DFT results

| Compound | Symmetry | Theory | Mean Bader basin volume (Pt) [Å³] | Mean Bader basin volume (N) [Å³] | Mean Bader basin volume (S) [Å³] |
|---|---|---|---|---|---|
| monoclinic PtN₂S₂ | No. 12 | r2SCAN+rVV10 | 15.8 | 18.0 | 23.4 |